Computed values

crystal & symmetry & system & method & remark & result \\
\hline
PtCoPd & I4mm & - & EAM (force field) & without LO-TO splitting & highest phonon wavenumber at q = 0 (without LO–TO splitting) 243 cm⁻¹ \\
TiCoAl$_{2}$ & Fm$\bar{3}$m & at 4.5 GPa & CHGNet 0.3.0 (machine-learned potential) & - & average volume per atom 13.3 Å^3/atom \\
Cr2SbTe & P-6m2 & +2.4% biaxial strain in the (0001) plane, other dimensions held & r2SCAN & - & mean nearest-neighbor separation 2.851 Å; shortest Te–neighbor distance in the first coordination shell 2.892 Å; maximum distance from Te to its first-shell neighbors 2.892 Å \\
SnSeTe & - & two-dimensional crystal, +1.2% biaxial strain in its plane & PBEsol & doubtful & E$_{vac}$ − E$_{F}$ 5.08 eV \\
PbGe$_{3}$Se$_{4}$ & Pm & - & rev-vdW-DF2 & - & directionally averaged hole effective mass (harmonic mean) 0.426 mₑ \\
YMnS$_{3}$ & P6$_{3}$/mmc & - & PBE & - & average volume per atom 22.2 Å^3/atom \\
Ba2VRuO6 & P4/mmm & +3.6% shear strain between [100] and [001] & PET-OMat-S (machine-learned potential) & - & strain energy 4.994 meV per atom; shear stress 3.448 GPa \\
Bi$_{4}$PO$_{4}$I & C2/m & +1% biaxial strain in the (010) plane & PBEsol & - & strain energy 1.113 meV per atom; average of the two in-plane principal stresses (tension taken as positive) 1.004 GPa \\
Hf$_{2}$Zr$_{3}$CN$_{4}$ & I4mm & - & PET-OMat-S (machine-learned potential) & without LO-TO splitting & highest phonon wavenumber at q = 0 (without LO–TO splitting) 563 cm⁻¹ \\
V$_{10}$Fe$_{2}$CdSn$_{3}$ & Pmmm & - & PBE & - & average volume per atom 14.9 Å^3/atom \\
Ga$_{2}$Al$_{3}$As$_{4}$Bi & R3m & - & SevenNet-0 (machine-learned potential) & - & Voigt–Reuss–Hill shear modulus 23.58 GPa; polycrystalline Young's modulus (Hill) 62.05 GPa; C$_{11}$ 90.50 GPa; C$_{12}$ 40.53 GPa; C$_{13}$ 36.05 GPa; C$_{33}$ 97.86 GPa \\
PbGeSi$_{4}$N$_{8}$ & F$\bar{4}$3m & - & PBEsol & without LO-TO splitting & highest phonon wavenumber at q = 0 (without LO–TO splitting) 972 cm⁻¹ \\